Calculated properties

compound; space group; functional; net moment [μB per atom]
rhombohedral LuHI₂; R3m; r²SCAN+D4; 0.0